crystal, symmetry, theory, remark, spin polarisation of the current along its most favourable direction [%], largest altermagnetic band splitting [eV], mean altermagnetic band splitting [eV]
NaYMnWO6, "P21, monoclinic", r²SCAN, not an altermagnet, 0.00, 0.00, 0.000
SrV4O8, "C2/m, monoclinic", r²SCAN+U, not an altermagnet, 0.00, 0.00, 0.000
GeV4S8, F-43m, r²SCAN, not an altermagnet, 0.00, 0.00, 0.000
MnFe, "Pmma, orthorhombic", r²SCAN, not an altermagnet, 0.00, 0.00, 0.000